Simulation summary

With r²SCAN on HSE06 geometries, we obtain for Tc on Hf's site in monoclinic HfO2 in P21/c (charge -1, spin 1, about C1 symmetry, nucleus: O with 2 Hf at 2.03 to 2.10 Å and 1 Tc at 2.09 Å, 2.09 Å from the atom with the most spin) a quadrupole coupling eQVzz/h of ¹⁷O of -2.83 MHz and a net spin on the atom (in its Voronoi cell) of 0.042 electrons. Calculations on N on O's site next to N on O's site in InGaZnO4 in P2/m (Ga and Zn ordered in rows, charge -1, spin 1/2, on the O site with 2 Ga and 2 Zn at a mean 2.03 Å and the O site with 2 Ga and 2 Zn at a mean 2.03 Å, about C1 symmetry, nucleus: O with 1 Ga at 1.84 Å and 2 Zn at 1.92 to 2.02 Å, 2.83 Å from the atom with the most spin) with r²SCAN on HSE06 geometries (remark: the sign means little, as η is near 1) yield a quadrupole coupling eQVzz/h of ¹⁷O of 3.79 MHz. With r²SCAN on HSE06 geometries, we obtain for a nearest-neighbor F_O–Al_Hf pair in ordered Hf0.5Zr0.5O2 in #7 (polar orthorhombic phase, Hf and Zr in alternate (001) planes, charge +1, spin 1/2, on the O site with 2 Hf and 1 Zr at a mean 2.11 Å, about C1 symmetry, nucleus: O with 1 Al at 1.88 Å and 2 Zr at 2.05 to 2.22 Å, 2.65 Å from the atom with the most spin) (remark: a lower, rearranged state exists; the sign means little, as η is near 1) a quadrupole coupling eQVzz/h of ¹⁷O of 1.99 MHz. With r²SCAN on HSE06 geometries, we obtain for Bi on Si's site in Si2N2O in Cmc21 (charge 0, spin 1/2, about C1 symmetry, nucleus: O with 1 Si at 1.63 Å and 1 Bi at 2.10 Å, with the most spin) (remark: the sign means little, as η is near 1) a quadrupole coupling eQVzz/h of ¹⁷O of 4.12 MHz. With hybrid DFT (HSE06), we obtain for a nearest-neighbor v_O–Al_Si pair in zircon (ZrSiO4) (charge +2, spin 1/2, about C1 symmetry, nucleus: O with 1 Si at 1.62 Å and 2 Zr at 2.18 to 2.28 Å, 2.45 Å from the atom with the most spin) (remark: the sign means little, as η is near 1) a quadrupole coupling eQVzz/h of ¹⁷O of -2.69 MHz and a field-gradient asymmetry η of 0.91. Calculations on a nearest-neighbor H_i–Al_Ti pair in rutile (TiO2) (charge +1, spin 1/2, about C1 symmetry, nucleus: O with 2 Ti at 1.85 to 2.06 Å and 1 Al at 1.95 Å, 2.68 Å from the atom with the most spin) with PBEsol on HSE06 geometries (remark: the sign means little, as η is near 1) yield a quadrupole coupling eQVzz/h of ¹⁷O of -1.60 MHz. Calculations on Mo_Zn in wurtzite ZnO in #186 (charge +3, spin 1/2, about Cs symmetry, nucleus: O with 3 Zn at 1.95 to 1.98 Å and 1 Mo at 2.16 Å, 2.16 Å from the atom with the most spin) with DD-PBE0 on HSE06 geometries (remark: the sign means little, as η is near 1) yield a quadrupole coupling eQVzz/h of ¹⁷O of 0.45 MHz. With r²SCAN on HSE06 geometries, we obtain for a nearest-neighbor N_O–F_O pair in C-type Y2O3 (charge +1, spin 1/2, about C1 symmetry, nucleus: O with 4 Y at 2.25 to 2.36 Å, 2.99 Å from the atom with the most spin) a quadrupole coupling eQVzz/h of ¹⁷O of -0.68 MHz and a net spin on the atom (in its Voronoi cell) of 0.016 electrons.